r2SCAN meta-GGA predicts that (100) cleavage with Ta replacing Mo atoms at the fracture plane in cubic Mo in Im$\bar{3}$m (2.52 Ta per nm² or 1 per 4 primitive cells of the plane, neutral cell, cut between atomic planes 1.58 Å apart, with Ta on the relaxed surface after cleaving) (remark: may be of another magnetic state; r2SCAN probably overstates the clean faces' magnetism) has a work function (of the face with Ta) of 4.0 eV.

LDA on rescaled PBEsol geometries gives the (100) surface of W in Im-3m (unreconstructed) (remark: not checked against measurements) a work function of 4.4 eV. Experiment gives the (100) surface of W (Im-3m) a work function of 4.52 eV (single crystal, (100) face, from Richardson plot, thermionic emission).

r2SCAN meta-GGA predicts that the (111) face of cubic aluminum nitride (AlN) in F$\bar{4}$3m (20.2 Å slab, relaxed in the 1×1 cell, cut between atomic planes 1.89 Å apart, with Al outermost on one side and N on the other) (remark: may depend on the slab's thickness) has a work function (on the side cut with Al outermost) of 4.6 eV and a work function (on the side cut with N outermost) of 5.8 eV.

r2SCAN meta-GGA gives (110) cleavage with Si replacing Ru atoms at the fracture plane in cubic Ru-Al compound RuAl in Pm$\bar{3}$m (1.99 Si per nm² or 1 per 4 primitive cells of the plane, neutral cell, cut between atomic planes 2.11 Å apart, with Ru and Al outermost on both sides, with Si on the relaxed surface after cleaving) (remark: r2SCAN probably overstates the clean faces' magnetism) a work function (of the face with Si) of 4.7 eV.

rev-vdW-DF2 predicts that graphene under 1.5% of biaxial tension has a work function of 4.5 eV.

r2SCAN meta-GGA predicts that the (10$\bar{1}$0) face of hexagonal palladium silicide (Pd$_2$Si) in P$\bar{6}$2m (Fe2P-type structure, 16.8 Å slab, relaxed in the 1×1 cell, cut between atomic planes 1.49 Å apart, with Pd and Si outermost on one side and Pd on the other) (remark: may depend on the slab's thickness; the slab may have begun to change phase, so it may depend on the thickness) has a work function (on the side cut with Pd and Si outermost) of 4.6 eV and a work function (on the side cut with Pd outermost) of 4.6 eV.

r²SCAN+rVV10 predicts that Ni(111) biaxially compressed by 3% has a work function of 5.1 eV.

r2SCAN meta-GGA gives (0001) cleavage with Fe replacing Ru atoms at the fracture plane in hexagonal Ru in P6$_3$/mmc (3.95 Fe per nm² or 1 per 4 primitive cells of the plane, neutral cell, cut between atomic planes 2.13 Å apart, with Fe on the relaxed surface after cleaving) a work function (of the face with Fe) of 4.9 eV.